Simulation summary

| compound | space group | functional | remark | harmonic mean of the directional hole effective masses [m₀] |
|---|---|---|---|---|
| YNbSe4 | I41/a | TM | doubtful | 0.796 |